Computed values

SiF3 adsorbed on Ir(211) precovered with 16.4 Si per nm², 1.09 nm² cell by rev-vdW-DF2 (remark: this method missed its lab check on clean surfaces; the surface itself rearranges; the layer rearranges into a lower form than its reference; the layer is metastable) -> E_form (ref. HF(g), SiH₄(g), H₂(g)) -4.67 eV, E_ads − E_ads(clean surface), positive if weaker 0.57 eV
reaction MoH2(EtCp)2(g) + 9 CH3OH(g) → Mo(s) + 9 CO(g) + 14 CH4(g) by rev-vdW-DF2 (remark: this method missed its lab check, putting depositions too far uphill) -> electronic energy of reaction 0.23 eV, reaction free energy ΔG(T = 200 °C, pi = 1 bar for each gas) -9.75 eV, reaction free energy ΔG(T = 300 °C, pi = 1 bar for each gas) -11.56 eV, reaction free energy ΔG(T = 400 °C, pi = 1 bar for each gas) -13.35 eV
gaseous Mo(CO)2(NH3)⁻, doublet, anion of: amminedicarbonylmolybdenum by ωB97X-D3(BJ) -> Mo Hirshfeld charge -0.24 e, net Hirshfeld charge of each carbonyl (CO) ligand -0.45 e, Hirshfeld charge of the ammine ligand 0.14 e, Hirshfeld atomic spin population of molybdenum 0.86, Hirshfeld spin population ρs of each carbonyl 0.01, ammine ligand spin population (Hirshfeld) 0.12
one Pd adatom on free-standing monolayer 1H-MoS₂ with two S vacancies, one per face at the closest possible separation, under 6% biaxial tensile strain, where it lands by r²SCAN+rVV10 -> QB(Pd) -0.33 e, Hirshfeld magnetic moment of Pd 0.01 Bohr magnetons, total spin moment of the cell 0 Bohr magnetons, minimum Pd–Mo separation 2.63 Å
w-AlN(0001) capacitor (Al(111) electrodes, shorted, V = 0), 8 cation planes thick, fcc Al strained to fit the film, abrupt single-domain model by RPBE on r²SCAN+rVV10 geometries (remark: not checked against measurements; an electrode reconstructed) -> out-of-plane electric field in the film (negative when opposite to the polarization) 0.4 MV/cm
gas-phase dissociation ZrCl3(OMe)⁺ → ZrCl3⁺ + OCH3 by ωB97M-V//ωB97X-D3(BJ) (remark: not checked against measurements) -> 0 K dissociation energy 2.28 eV
P21/c-phase Hf₀.₅Zr₀.₅O₂ with 3.12% of cation sites Ga, 3.12% of cation sites Sc and 1.56% of O sites vacant to compensate charge, stress-free, one quasi-random Hf15Zr15GaScO63 cell by DFT-LDA (remark: not checked against measurements) -> minimum pseudocubic lattice parameter 5.071 Å, intermediate axis length of the pseudocubic unit cell 5.145 Å, maximum pseudocubic lattice parameter 5.220 Å
single Mo atom adsorbed on a suspended 2H-MoS₂ monolayer by HSE (remark: the same atoms are lower as another defect; the spin is unsure; such sites, shapes and spins missed their lab check) -> total magnetic moment (spin only) in charge state 0 6 Bohr magnetons
substitutional nitrogen impurity (N_O) in an amorphous oxide of Ga and Zn in the atomic ratio 5:1, at an O site originally bonded to Ga at 1.90 Å, Ga at 1.92 Å, Zn at 2.01 Å, Zn at 2.12 Å, Fermi level at the conduction band minimum, against ½N2 and ½O2 by HISS (remark: a learned potential made the glass; not checked against measurements, and a related check on crystals missed; a single hole may be bound too weakly; one site in one model) -> defect formation energy, q = 0 4.99 eV
gas-phase reaction [MoCp(CO)3]2 → 2 MoCp(CO)3 by ωB97M-V//PBE0-D3(BJ) (remark: not checked against measurements) -> Δ_dissH(298 K) 155.9 kJ/mol, Gibbs free energy change of the reaction at 298 K and 1 bar 84 kJ/mol, Gibbs free energy change of the reaction at 500 K and 1 bar 34 kJ/mol, Gibbs free energy change of the reaction at 700 K and 1 bar -14 kJ/mol
Co–Zn pair (neutral atoms, isolated), lowest electronic state found, head-on collision, by centre-of-mass energy by scalar-relativistic r²SCAN (remark: not checked against measurements) -> closest-approach distance at 300 eV 0.752 Å, closest-approach distance at 1000 eV 0.533 Å, closest-approach distance at 3000 eV 0.3805 Å
an interstitial O2 molecule in amorphous In-Ga oxide (In:Ga = 1:2), at a site beside a void where it rests at charge 0 as a triplet O2 molecule, with O bonded to no metal, and O bonded to no metal by HISS (remark: a learned potential made the glass; not checked against measurements, and a related check on crystals missed; one site in one model; includes a lasting rearrangement of the glass) -> (-2/0) level's depth below the conduction band minimum 0.81 eV, (-2/-1) level's depth below the conduction band minimum 0.65 eV
the intermediate in the aqueous oxidation of the Si-Si bond of Si(SiH3)(OH)2-SiH3 (a cluster model of silicon) by peracetic acid, 3 further explicit waters, etchant at 1 mol/L, multistep oxidation; at this point: adduct by B3LYP-D4/C-PCM -> Si-Si bond distance (bond to the leaving group) 2.361 Å
cadmium sulfide (P6₃mc), Na_i at the I2 fault lying in the (0001) plane, charge +1 by HSE06 on r²SCAN geometries (remark: not checked against measurements) -> minimum segregation energy over sites in the planar fault, for the side of the polar fault on which the defect has the lower energy, negative if bound to the fault 0.305 eV, dopant segregation energy at the most favorable site near the fault, taken from the side of the polar fault with the lower dopant energy, negative values meaning segregation is favored 0.004 eV
LuIr3B2 (P6/mmm), r2SCAN structure by LAK -> ballistic-limit conductance per cross-sectional area, current crossing the (0001) plane 0.606 ×10¹⁵ S/m², ballistic-limit conductance per cross-sectional area, current crossing the (101̄0) plane 0.340 ×10¹⁵ S/m², ballistic-limit conductance per cross-sectional area, current crossing the (112̄0) plane 0.342 ×10¹⁵ S/m², ballistic-limit conductance per cross-sectional area, current crossing the (101̄1) plane 0.558 ×10¹⁵ S/m²
ligand-exchange pathway from MoO₂Cl₂ + AlH₃ to MoH(O)₂Cl + AlH₂Cl in the gas phase by ωB97M-V//ωB97X-D3(BJ) (remark: not checked against measurements) -> ΔHTS (298 K, singlet, step 2 of 2, vs. separated reactants) -59.9 kJ/mol